| crystal | system | method | remark | cation-plane spacing d(1–2), numbered from the outermost plane, mean of top and bottom [Å] | cation-plane spacing d(2–3), numbered from the outermost plane, mean of top and bottom [Å] | cation-plane spacing d(3–4), numbered from the outermost plane, mean of top and bottom [Å] | cation-plane spacing d(4–5), numbered from the outermost plane, mean of top and bottom [Å] |
|---|---|---|---|---|---|---|---|
| substrate-free Hf<sub>0.5</sub>Zr<sub>0.5</sub>O<sub>2</sub> film with a thickness of 8 cation layers, cut parallel to the (010) plane of the polar Pca21 crystal | polar axis c, Hf and Zr in alternate planes, in-plane lattice relaxed, with areas as cut, bare | r²SCAN+rVV10 | not checked against measurements | 2.263 | 2.701 | 2.333 | 2.696 |